HSE06 on r²SCAN geometries run on Ga-Zn-O in the amorphous phase (Ga:Zn at. ratio 2:1), O atom (bonded to 2 Ga and 1 Zn; 3.05 Å from the defect) at interstitial H (charge -1; as H on metal; nearest metals Ga at 1.6 Å, Zn at 1.8 Å, Zn at 3.0 Å, Ga at 3.4 Å and Ga at 3.4 Å) (remark: such values missed their lab check; a learned potential made the glass; usually not the lowest form at this charge) finished: quadrupole coupling C_Q of ¹⁷O = 5.22 MHz
r2SCAN run on amorphous indium gallium zinc oxide with an atomic ratio of In:Ga:Zn = 1:4:1, O atom (bonded to 1 In and 2 Ga; 3.08 Å from the defect) at an O vacancy (charge 0; the missing O was bonded to 1 In and 3 Ga; nearest metals Ga at 1.5 Å, Ga at 2.0 Å, Ga at 2.4 Å, In at 2.5 Å and Ga at 3.2 Å) (remark: such values missed their lab check; a learned potential made the glass) finished: quadrupole coupling C_Q of ¹⁷O = 5.72 MHz, field-gradient asymmetry η = 0.51
LAK on r²SCAN geometries run on In-Ga-O in the amorphous phase (In:Ga at. ratio 1:2), O atom (bonded to 2 In and 1 Ga; 2.83 Å from the defect) at an O vacancy (charge +2; the missing O was bonded to 3 Ga; nearest metals Ga at 1.9 Å, Ga at 2.1 Å, Ga at 2.4 Å, Ga at 3.1 Å and In at 3.3 Å) (remark: such values missed their lab check; a learned potential made the glass) finished: quadrupole coupling C_Q of ¹⁷O = 5.83 MHz
HSE06 on r²SCAN geometries run on amorphous In-Ga oxide (In:Ga = 1:5), O atom (bonded to 1 In and 2 Ga at 1.85 to 2.16 Å), defect-free, quenched sample 4 (remark: such values missed their lab check; a learned potential made the glass) finished: quadrupole coupling C_Q of ¹⁷O = 6.11 MHz
HSE06 on r²SCAN geometries run on In-Zn-O in the amorphous phase (In:Zn at. ratio 2:1), O atom (bonded to 2 In and 1 Zn at 1.87 to 2.09 Å), quenched sample no. 6, free of defects (remark: such values missed their lab check; a learned potential made the glass; the sign means little, as η is near 1) finished: quadrupole coupling C_Q of ¹⁷O = 4.22 MHz
HSE06 on r²SCAN geometries run on In-Zn-O in the amorphous phase (In:Zn at. ratio 1:5), O atom (bonded to 2 In and 1 Zn at 1.94 to 2.17 Å), quenched sample no. 5, free of defects (remark: such values missed their lab check; a learned potential made the glass) finished: quadrupole coupling C_Q of ¹⁷O = 4.02 MHz
LAK on r²SCAN geometries run on amorphous In-Ga-Zn oxide (In:Ga:Zn = 2:1:1), O atom (bonded to 2 In, 1 Ga and 1 Zn; 2.71 Å from the defect) at interstitial H (charge -1; as a hydroxyl; nearest metals Ga at 2.4 Å, In at 2.5 Å, Ga at 2.7 Å, Zn at 2.7 Å and In at 2.7 Å) (remark: such values missed their lab check; a learned potential made the glass; metals trap two of the electrons, and in HSE06 such forms are almost never as stable as charge +1; includes a lasting rearrangement of the glass) finished: quadrupole coupling C_Q of ¹⁷O = 1.80 MHz
HSE06 on r²SCAN geometries run on amorphous indium gallium zinc oxide with an atomic ratio of In:Ga:Zn = 2:3:1, O atom (bonded to 2 In and 2 Ga; 3.03 Å from the defect) at interstitial H (charge +1; as a hydroxyl; nearest metals Ga at 2.4 Å, Ga at 2.7 Å, Ga at 2.7 Å, Ga at 3.4 Å and In at 3.5 Å) (remark: such values missed their lab check; a learned potential made the glass) finished: quadrupole coupling C_Q of ¹⁷O = -3.89 MHz
r2SCAN run on amorphous indium gallium zinc oxide with an atomic ratio of In:Ga:Zn = 3:2:1, O atom (bonded to 3 In and 1 Zn; 3.53 Å from the defect) at an O vacancy holding one H (charge +1; as H on metal; the missing O was bonded to 1 Ga and 3 Zn; nearest metals Ga at 1.8 Å, Zn at 2.1 Å, Zn at 2.4 Å, Zn at 2.5 Å and In at 3.2 Å) (remark: such values missed their lab check; a learned potential made the glass) finished: quadrupole coupling C_Q of ¹⁷O = 1.89 MHz, field-gradient asymmetry η = 0.71
HSE06 on r²SCAN geometries run on amorphous In-Ga oxide (In:Ga = 3:1), O atom (bonded to 3 In; 3.82 Å from the defect) at interstitial H (charge -1; as H on metal; nearest metals Ga at 1.7 Å, In at 2.0 Å, Ga at 2.6 Å, In at 3.6 Å and Ga at 3.7 Å) (remark: such values missed their lab check; a learned potential made the glass; usually not the lowest form at this charge) finished: quadrupole coupling C_Q of ¹⁷O = 5.37 MHz
LAK on r²SCAN geometries run on In-Ga-O in the amorphous phase (In:Ga at. ratio 2:1), O atom (bonded to 2 In and 1 Ga; 2.95 Å from the defect) at an O vacancy (charge 0; the missing O was bonded to 2 In and 2 Ga; nearest metals In at 1.7 Å, Ga at 1.7 Å, In at 2.1 Å, Ga at 2.9 Å and Ga at 3.6 Å) (remark: such values missed their lab check; a learned potential made the glass; includes a lasting rearrangement of the glass) finished: quadrupole coupling C_Q of ¹⁷O = 4.76 MHz
r2SCAN run on amorphous In-Ga-Zn oxide (In:Ga:Zn = 5:1:3), O atom (neighbours Zn at 1.92 Å (which has 3 O), In at 2.08 Å (5 O), In at 2.15 Å (5 O), In at 2.57 Å (5 O); 2.55 Å from the defect) at an O vacancy holding one H (charge -1; as H on metal; the missing O was bonded to 4 In; nearest metals In at 1.7 Å, In at 1.8 Å, In at 2.2 Å, In at 2.4 Å and Zn at 3.2 Å) (remark: such values missed their lab check; a learned potential made the glass; it may ionize in a larger cell; metals trap two of the electrons, and in HSE06 such forms are almost never as stable as charge +1) finished: quadrupole coupling C_Q of ¹⁷O = 2.59 MHz, field-gradient asymmetry η = 0.15